First-principles data

With vdW-DF-cx, we obtain for SrCu2Zn in R-3m a lowest q = 0 optical phonon frequency ν_opt (minus sign if imaginary) of 86.09 cm-1.
With r2SCAN meta-GGA, we obtain for Ga3 In3 P4 Sb2 in P3m1 (+4.5% shear strain between [11-20] and [1-100]) a lowest q = 0 optical phonon frequency ν_opt (minus sign if imaginary) of 27.80 cm-1.